Calculated properties

* Ca2Ni16Zn (space group R3m): r2SCAN meta-GGA Ni–Ni nearest-neighbor distance 2.35 Å, Ni–Zn nearest-neighbor distance 2.36 Å, Ca–Ni nearest-neighbor distance 2.93 Å
* RhPt2Cu5 (space group I4/mmm): r2SCAN meta-GGA Cu–Cu nearest-neighbor distance 2.60 Å, Pt–Cu nearest-neighbor distance 2.60 Å, Rh–Cu nearest-neighbor distance 2.60 Å
* C5H8O3S2 (space group P21/c): r2SCAN+rVV10 H–O nearest-neighbor distance 1.02 Å, C–H nearest-neighbor distance 1.09 Å, C–O nearest-neighbor distance 1.23 Å, C–S nearest-neighbor distance 1.64 Å
* K2HoYSe4 (space group P2/m): r2SCAN+rVV10 Ho–Se nearest-neighbor distance 2.86 Å, Y–Se nearest-neighbor distance 2.87 Å, K–Se nearest-neighbor distance 3.26 Å